First-principles data

According to r²SCAN+U, BaCaCoO₄ in #11 has an energy separation to the next valence band of the same spin of 0.00 eV.
At the r²SCAN+U level, Ti4BCl6 in P-421m shows an energy separation to the next valence band of the same spin of 0.00 eV.
According to r²SCAN, Na₃Cr₃GeSe₈ in #166 has an energy separation to the next valence band of the same spin of 0.00 eV.
According to r²SCAN, Ba₂NpTiO₆ in #225 has an energy separation to the next valence band of the same spin of 0.05 eV.
According to r²SCAN+rVV10, Na₂CeCuCl₈ in #2 has an energy separation to the next valence band of the same spin of 0.00 eV.
At the r²SCAN+U level, ZnCrAs₂O₇ in #14 shows an energy separation to the next valence band of the same spin of 0.01 eV.
At the r²SCAN+U level, NiNb2Te2O10 in P-1 shows an energy separation to the next valence band of the same spin of 0.00 eV.
At the r²SCAN+rVV10 level, Rb₂Y₂PuS₆ in #12 shows an energy separation to the next valence band of the same spin of 0.26 eV.
At the r²SCAN+U level, Ba₂SrFe₂O₆ in #139 shows an energy separation to the next valence band of the same spin of 0.00 eV.
According to r²SCAN, KPuO₄ in #15 has an energy separation to the next valence band of the same spin of 0.01 eV.
According to r²SCAN, Sr3EuZr4O12 in Pm has an energy separation to the next valence band of the same spin of 0.00 eV.
At the r²SCAN level, TiVSe3 in R-3 shows an energy separation to the next valence band of the same spin of 0.17 eV.